Compound; Symmetry; Method; Mean atomic volume [Å³/atom]
NpBr4; I41/amd, #141; DFT (r2SCAN); 31.8